DFT (r2SCAN) predicts that an O atom (bonded to 4 In at 2.15 to 2.24 Å) (the lower in coupling of 2 such) in amorphous In2O3 (defect-free, quenched sample 3) (remark: such values missed their lab check; a learned potential made the glass) has a C_Q (e²qQ/h) of ¹⁷O of -3.02 MHz and an EFG tensor asymmetry of 0.32. r2SCAN+rVV10 gives a C atom (bonded to 3 H and Si; one of 3 alike) of intact adsorbed SiMe3Cl on bare (110)-oriented tungsten surface (at a coverage of 0.88/nm²) (remark: at best metastable, as a reacted form is lower) a minimum bond distance r_min(C–H) of 1.09 Å, a largest bond length d(C–H) of 1.10 Å, a C–Si bond length of 1.85 Å and a z coordinate relative to the highest non-hydrogen atom of the slab without adsorbate of 3.6 Å. HSE06+rVV10 on r2SCAN+rVV10 geometries gives a single Zn atom on unsupported graphene with a 5-7-7-5 Stone-Wales defect (remark: the same calculation in r2SCAN+rVV10 missed its lab check) an E_ads at the most favorable site, referenced to the isolated atom, positive for binding of 0.18 eV, a penetration transition-state energy vs. free atom of 5.93 eV, an energy at the most stable site relative to an adatom on the pristine sheet of -0.03 eV and an energy of the penetration transition state referenced to the adatom on the pristine sheet of 6.08 eV. DFT (r2SCAN) gives an interstitial Ni atom in monoclinic HfO2 (charge +2, atom: Hf with 7 O at 2.06 to 2.21 Å and 1 Ni at 2.52 Å, 2.5 Å from the defect) a QTAIM atomic charge of Hf in the ground state of 2.61 e and a Δq_Bader(Hf) relative to the pristine bulk of -0.05 e. transition-state theory on rev-vdW-DF2//r2SCAN+rVV10 gives the etch step (*Si)SiF3 + HF(g) → *SiH + SiF4(g) (HF breaking the last Si-Si back bond; once the site has reacted with 2 F2) on Si(100)-(2×1) passivated with one F per dimer atom (two per dimer) (1.18 nm² surface cell) (remark: r2SCAN+rVV10 missed its lab check on barriers) a log10(rate/s⁻¹) per free site, from the gas at 1 Torr and 25 °C of -18.6, a log10(rate/s⁻¹) per free site, from the gas at 1 Torr and 250 °C of -9.6, a log10(rate/s⁻¹) per free site, from the gas at 1 Torr and 600 °C of -4.7 and a log10 of the rate coefficient in s⁻¹ for crossing the activation barrier from the adsorbed state, 25 °C of -11.5. r2SCAN-D4//PBE0-D3(BJ) gives the gas-phase reaction LaCl2(OEt) → LaCl2 + OEt (remark: not checked against measurements) a bond dissociation enthalpy, ΔH_298 of 466.8 kJ/mol. PBEsol on rescaled r2SCAN geometries (VASP) gives nickel interstitial at a coherent twin boundary (CTB) lying on (111) in Ge (Fd-3m, No. 227) (q = 0, with respect to the lowest-energy site in the bulk) (remark: not checked against measurements) a relative energy of the site adjacent to 6 germanium atoms at a distance of 0.0 Å from the middle of the fault of -0.165 eV. CCSD(T)//ωB97X-D3(BJ) gives the gas-phase dissociation SrCp → Sr + Cp (remark: not checked against measurements) a bond strength (BDE, 0 K) of 2.98 eV. r2SCAN-D4/SMD//B3LYP-D4 with no outer waters predicts that coordination of the HO2⁻ anion to [Mn(HO2)2(H2O)4]⁺ in water to yield neutral [Mn(HO2)2(H2O2)(OH)(H2O)2] and release one H2O (ligand, in any protonation state: peroxide) (remark: the same calculation in ωB97M-V/SMD missed its lab check; the method's mean absolute error on like measurements is 8.8 log units) has a log stability constant (log₁₀ K) at 25 °C of 14.2. DFT (r2SCAN) predicts that an O atom (bonded to 1 Ga and 2 Zn; 3.13 Å from the defect) at interstitial H (charge -1; as H on metal; nearest metals Zn at 1.6 Å, Zn at 1.7 Å, Ga at 3.7 Å, In at 3.8 Å and Zn at 3.9 Å) in amorphous InGaZnO4 of low density (4.75 g/cm³) (remark: such values missed their lab check; a learned potential made the glass; usually not the lowest form at this charge; includes a lasting rearrangement of the glass) has a C_Q (e²qQ/h) of ¹⁷O of 5.10 MHz and an EFG tensor asymmetry of 0.35. r2SCAN-D4//ωB97X-D3(BJ) predicts that the gas-phase dissociative electron attachment e⁻ + InCl2(NMe2) → InCl2⁻ + NMe2 (remark: not checked against measurements) has a thermochemical threshold at 0 K of -1.12 eV. r2SCAN+rVV10 gives Fe single atom + V_Se(top) + V_Se(bottom), nearest pair, in free-standing 1T-PtSe2 monolayer (where the adatom comes to rest) (remark: this method missed its lab check) an out-of-plane distance from the centre plane of the sheet of 1.19 Å.